DFT results

## B<sub>2</sub>CoFe [Pmc2<sub>1</sub>], -2.4% (001) biaxial strain
vdW-DF-C09 results
theoretical band gap: 0.00 eV

## matlockite-type BaFI [P4/nmm]
PBE0 results
theoretical band gap: 5.61 eV

## Al<sub>10</sub>Ba<sub>10</sub>InSn [Pmm2]
MACE-MPA-0 (machine-learned potential) results
lowest optical phonon at the zone centre (negative if imaginary): 33.32 cm⁻¹

## L10 FePd [P4/mmm], at 1.5 GPa
AM05 results
volume: 13.0 Å³/atom